DFT results

| crystal | symmetry | case | method | remark | result |
|---|---|---|---|---|---|
| intermetallic TaMoCo2 | #65 | - | DFT (PBEsol) | - | phonon-limited resistivity at 300 K 16 μΩ cm |
| Hg2Zn2S3Se | #160 | - | Stillinger-Weber (force field) | - | bulk modulus 76 GPa |
| wurtzite GaN | - | +2% biaxial strain in the (10-10) plane | Tersoff (force field) | - | lowest optical phonon at the zone centre (negative if imaginary) 154.6 cm⁻¹ |
| K2Li2ThO4 | C2/m | -2.25% biaxial strain in the (001) plane | DFT (PBEsol) | - | calculated band gap 3.3 eV |
| Sn3S5Se | #157 | -0.75% biaxial strain in the (0001) plane | HLE17 | - | calculated smallest direct gap 1.871 eV |
| LaCu2HgSi (lanthanum copper mercury silicide) | #107 | - | r2SCAN meta-GGA | - | density of states within about 0.2 eV of the Fermi level 0.454 states/eV per atom |
| Zr3Sn2S5Se5 | #156 | - | r2SCAN+rVV10 | - | hole mass (harmonic mean over directions) 0.293 m_e |
| Li2PbGeS4 | #121 | - | PET-OMat-S (machine-learned potential) | - | volume 21 Å³/atom |
| SnIn4Se7 (tin indium selenide) | #164 | - | rVV10 | without LO-TO splitting | highest zone-center phonon frequency 181 cm-1 |
| Cs4H3F | I4/mmm | - | DD-r2SCANH+SOC | - | calculated smallest direct gap 4.939 eV |
| Ti2TaAl | Fm-3m | - | r2SCAN meta-GGA | - | electron-phonon coupling constant λ 0.653; electrons' mean free path at 300 K 2.454 nm |
| InSbSeTe2 | #12 | - | r2SCAN+D3(BJ) | - | volume 30 Å³/atom |
| SrZrAs2O8 | C2/m | - | r2SCAN meta-GGA | - | volume 15 Å³/atom |
| V3In | Pm-3n | - | MACE-MPA-0 (machine-learned potential) | - | formation energy 0.1 eV/atom |
| MgSiPAs | I212121 | - | DFT (PBEsol) | - | hole mass (harmonic mean over directions) 0.281 m_e; shear modulus (Hill average) 29.31 GPa; Young's modulus (Hill average) 76.93 GPa; Poisson's ratio (Hill average) 0.312; longitudinal speed of sound in a polycrystal 5.988 km/s |
| HgZnTe2 (mercury zinc telluride) | #8 | - | HSE06 hybrid DFT | - | lattice constant a 14.88 Å; lattice constant b 4.484 Å; lattice constant c 7.789 Å; density 6.761 g/cm³; mean distance to the nearest neighbour 2.707 Å; β of the conventional cell 99.79 ° |